Q: What does transition-state theory on rev-vdW-DF2//r2SCAN+rVV10 (no better than guessing on published processes) give for the initial uptake of HfCl4 after the inhibitor C6H6 (100 Pa; a full layer wherever it stays) on W(110) (clean) vs. a-SiO₂ (4.1 OH nm⁻²) (precursor pressure of 10 Pa) (remark: this method missed its lab check on sticking probabilities; first steps on ideal surfaces, not a film's selectivity; one patch of a glass that a learned potential made; the limits are for a further step that takes 1 s or no time; the slab has a lower form; this approach missed its lab check on selectivity; uptake on W(110) is rough)?
A: The lower limit of log10 of the uptake-rate ratio W(110)/SiO₂ at 150 °C is -14.5, the lower limit of log10 of the uptake-rate ratio W(110)/SiO₂ at 250 °C is -14.7, the lower limit of log10 of the uptake-rate ratio W(110)/SiO₂ at 350 °C is -14.6, the upper limit of the log10 uptake-rate ratio W(110)/SiO₂ at 150 °C is -2.5, the upper limit of the log10 uptake-rate ratio W(110)/SiO₂ at 250 °C is -2.6 and the upper limit of the log10 uptake-rate ratio W(110)/SiO₂ at 350 °C is -2.2.